Computed values

tetragonal Ti$_2$N (titanium nitride) [#136], Ir diffusion via vacancies, on Ti's site, paired with a vacancy of Ti by DFT-r2SCAN → magnetic moment of Ir at the transition state 0 Bohr magnetons, transition-state relaxation volume -3.8 Å3, d$_{min}$(Ir-N) at the TS 2.04 Å